Q: What does hybrid DFT (HSE06) give for LuCoIrGe2 [I-4m2] (-1.5% biaxial strain in the (001) plane)?
A: The minimum optical phonon frequency ω$_{min}$ at the Γ point (imaginary modes negative) is 99.62 1/cm.